formula & space group & functional & calculated lowest direct bandgap [eV] \\
\hline
Cl$_{10}$K$_4$OW$_2$ & I4/mmm & HSE06 & 1.81 \\